DFT results

With HSE, we obtain for C-on-Si substitution near the SiO2/4H-SiC interface in polar-face model 3 (4.1 Å into the amorphous SiO2 from interface 1, the Si face, (0001), of 4H-SiC against SiO2, at a site bonded to 4 O) (remark: one site in one model; this method missed its lab check) an isotropic hyperfine coupling constant A_iso of the 17O nucleus with the most spin density, charge state +1 of -38.1 MHz.
With HSE, we obtain for O interstitial (O_i) near the interface, m-HfO2(001) on a-SiO2 (6.3 Å into the monoclinic HfO2 from interface 1, bonded to 3 Hf + 1 O at charge +2, bonded to 3 Hf at charge -2) (remark: one site in one model; this method missed its lab check) an isotropic hyperfine coupling constant A_iso of the 17O nucleus with the most spin density, charge state +1 of -46.5 MHz.